Calculated properties

U2Rh2Sn in P4/mbm, #127, biaxial ε_∥ = +1.5%, (001) plane by DFT-PBEsol -> strain perpendicular to the (001) plane -2.051 %
Cs2MoBr5I in I4mm, #107, biaxial ε_∥ = -1.5%, (001) plane by DFT-PBEsol -> strain perpendicular to the (001) plane 1.792 %
MnIrPt6 in I4/mmm, -1.2% biaxial strain in the (001) plane by DFT-r2SCAN -> strain perpendicular to the (001) plane 1.420 %
Ba2WCuO6 in I4/mmm, #139, biaxial ε_∥ = -1%, (001) plane by DFT-r2SCAN -> strain perpendicular to the (001) plane 1.312 %
MnCuCo4Sn2 in P4/mmm, #123, biaxial ε_∥ = +0.75%, (001) plane by DFT-PBEsol -> strain perpendicular to the (001) plane -1.323 %
tetragonal yttrium niobate in I4_1/a, #88, biaxial ε_∥ = +2%, (001) plane by DFT-r2SCAN -> strain perpendicular to the (001) plane -1.226 %
Pd7Al in I4/mmm, #139, biaxial ε_∥ = -1.6%, (001) plane by DFT-r2SCAN -> strain perpendicular to the (001) plane 2.271 %
high-temperature tetragonal La2NiO4, biaxial ε_∥ = -1%, (001) plane by DFT-r2SCAN -> strain perpendicular to the (001) plane 0.811 %
InSc4N5 in I4/m, #87, biaxial ε_∥ = -0.75%, (001) plane by DFT-r2SCAN -> strain perpendicular to the (001) plane 0.499 %
Hf2VIn in P4/mmm, #123, biaxial ε_∥ = +1%, (001) plane by DFT-r2SCAN -> strain perpendicular to the (001) plane -1.396 %
PtCu3 in P4/nmm, #129, biaxial ε_∥ = -1.2%, (001) plane by DFT-r2SCAN -> strain perpendicular to the (001) plane 2.114 %
Hf2Ir2Co2GaAl in P-4m2, #115, biaxial ε_∥ = -2.4%, (001) plane by DFT-PBEsol -> strain perpendicular to the (001) plane 5.013 %
SrSb4O6Br2 in I4/mmm, #139, biaxial ε_∥ = +0.75%, (001) plane by HSE06+D3 -> strain perpendicular to the (001) plane -1.222 %
SrCu2O2 in I4_1/amd, #141, biaxial ε_∥ = +1%, (001) plane by DFT-r2SCAN -> strain perpendicular to the (001) plane -0.671 %